Formula; Symmetry; Case; Method; Remark; ΔE vs. P21 order [meV/atom]
CoPtAl₂; R3; -; HSE06; doubtful: it includes the strain energy of another functional's geometry; 190.3
ordered PdTe₀.₅Se₀.₅S; P1; P1 order with 67% unlike pairs; Hartree-Fock; doubtful: it includes the strain energy of another functional's geometry; 63.92